Calculated properties

crystal; system; method; remark; result
α-cristobalite SiO2(101) with a single-silanol density of 4.9 nm⁻²; band of the O-H stretch of OH bonded to Hf and Si (one mode per cell) at the reacting site before the step O-Hf(OMe)3* → O-HfH(OMe)2* + H2C=O (earlier: Hf(OMe)4 monomer binds at O-H and loses OMe as MeOH), 1.6 nm² supercell; PBEsol; "not checked against measurements; rough, from few k-points"; infrared intensity per cell, sum of the two in-plane polarizations 190 km/mol
clean Si(001)-(2×1) surface; "band of the twist of SiH2 bonded to C and Si (mixed with the rock of CH3 bonded to Si; one mode per cell) at the reacting site after the step SiH3CH3(g) → SiH2CH3* + H* (at the two atoms of one dimer (bare Si and bare Si)), 2.4 nm² supercell"; r2SCAN+rVV10; "not checked against measurements; the product may have lower forms"; absolute IR intensity A per cell (E-field perpendicular to the surface) 0.0 km/mol